Calculations on Ruddlesden–Popper Nb2SrLi2O7 (I4/mmm) with TASK yield an electron effective mass of 0.47 m_0.
With DFT (r2SCAN), we obtain for Sc3InN4 (C2/c) (-1.5% biaxial strain in the (001) plane) an electron effective mass of 0.43 m_0.
With rMS-RPBEl, we obtain for C9Fe3O9Te2 (P-1) (under 1 GPa) an electron effective mass of 4.18 m_0.
Calculations on Be3MgSe4 (P-43m) (+3% (001) biaxial strain, out-of-plane dimension fixed) with TASK yield an electron effective mass of 0.42 m_0.
With hybrid DFT (HSE06), we obtain for ordered Cs0.5K0.5HBr2 (I422) an electron effective mass of 0.37 m_0.
With HLE17, we obtain for B2 barium sulfide (under 6 GPa) an electron effective mass of 0.43 m_0.
With rSCAN, we obtain for Mg2CdZnSe4 (Cm) an electron effective mass of 0.15 m_0.
With r²SCAN+SOC, we obtain for lanthanum tantalate (Pbca) ((001)-plane biaxial strain: -1.2%) an electron effective mass of 0.52 m_0.
Calculations on Rb2PbBr4 (C2/m) with mTASK (remark: doubtful) yield an electron effective mass of 0.79 m_0.
With r²SCAN+D3(BJ), we obtain for BiIn2GaTe6 (Cm) an electron effective mass of 0.34 m_0.
Calculations on 2H-CuScO2 (P63/mmc) (under uniaxial strain of +1.5% in the [0001] direction) with DFT (PBEsol) yield an electron effective mass of 1.09 m_0.
With rVV10, we obtain for C2H10N2O5 (P21212) (+1.6% biaxial strain in the (100) plane) an electron effective mass of 1.77 m_0.
Calculations on C6H8FNTe2 (P41) with r²SCAN+D3(BJ)-ATM (remark: doubtful) yield an electron effective mass of 1.77 m_0.
With DFT (r2SCAN), we obtain for SrVAlS4 (P4/nbm) an electron effective mass of 1.71 m_0.
Calculations on RhCs3ClF5 (Cm) (using the Rb3RhClF5 cell parameters) with DFT (PBEsol) (remark: doubtful) yield an electron effective mass of 3.36 m_0.
Calculations on SnH4 (I-43m) with DFT-LDA (remark: doubtful) yield an electron effective mass of 0.99 m_0.